{"formula": "ZnSe (zinc(II) selenide)", "sg": "F-43m", "case": "tensile axis ∥ [110], all other σ_ij = 0", "xc": "DFT (r2SCAN)", "small-strain Young's modulus [GPa]": 82}
{"formula": "Re (rhenium)", "sg": "P63/mmc", "case": "tensile axis ∥ [0001], all other σ_ij = 0", "xc": "DFT (r2SCAN)", "remark": "in r2SCAN the structure is unstable, or nearly so, even before it's strained", "small-strain Young's modulus [GPa]": 595}
{"formula": "RuSi (ruthenium monosilicide)", "sg": "Pm-3m", "case": "tensile axis ∥ [210], all other σ_ij = 0", "xc": "DFT (r2SCAN)", "small-strain Young's modulus [GPa]": 294}